Simulation summary

formula & space group & functional & remark & hole Fröhlich coupling constant & Fröhlich coupling constant αe \\
\hline
cubic RhPSe & P2_13, cubic & r²SCAN & - & 0.10 & 0.13 \\
monoclinic SiCl3 & C2/m, monoclinic & r²SCAN & - & 2.7 & 1.3 \\
tetragonal RbBC4N4 & I4_1/a, tetragonal & r²SCAN & The slope is steeper than 3 meV/K, far beyond any that we have tested, so it's doubtful & 15 & 17 \\
orthorhombic ZnGeAsP & I2_12_12_1, orthorhombic & r²SCAN & - & 0.12 & 0.095 \\
otavite (CdCO3) & R-3c, rhombohedral & r²SCAN & - & 6.1 & 3.5 \\
monoclinic NbO2 & P2_1/c, monoclinic & r²SCAN & - & 1.4 & 0.72 \\
β-Lu2Si2O7 & - & r²SCAN & - & 5.7 & 2.1 \\
orthorhombic Al2Ca5Sb6 & Pbam, orthorhombic & r²SCAN & - & 0.53 & 0.43 \\
zircon VLuO4 & - & r²SCAN & - & 5.6 & 2.8 \\
rock-salt CaS & Fm-3m, cubic & r²SCAN & - & 1.9 & 1.5 \\
orthorhombic AuRbTe & Pmma, orthorhombic & r²SCAN & - & 1.5 & 1.5 \\
monoclinic ordered WSe0.5S1.5 & Pm, monoclinic & r²SCAN & - & 0.0082 & 0.0073 \\
tetragonal WCaO4 & I4_1/a, tetragonal & r²SCAN & - & 4.9 & 5.5 \\
Mg2(BO3)F & Pnma & r²SCAN & - & 12 & 2.3 \\
monoclinic TiSrO3 & P2_1/m, monoclinic & r²SCAN & - & 4.9 & 7.0 \\
cubic ordered In0.875Ga0.125P & F-43m, cubic & r²SCAN & - & 0.30 & 0.13 \\